HfO₂ (Pca2₁, orthorhombic), defect pair of Sr incorporated on the Hf sublattice and an O-site vacancy, charge +1, spin 1/2, on the O site with 3 Hf at a mean 2.10 Å, about C1 symmetry, nucleus: Hf with 8 O at 2.05 to 2.81 Å, 2.81 Å from the atom with the most spin | HSE06 (remark: this charge is never the stable one; the electron may be partly the host's own; the isotropic part lacks core polarization) | principal component of A(¹⁷⁷Hf) with the smallest absolute value: -8.21 MHz | hafnium-177 hyperfine interaction tensor eigenvalue with the middle absolute value: -8.81 MHz | largest-magnitude principal value of the ¹⁷⁷Hf hyperfine tensor: -9.64 MHz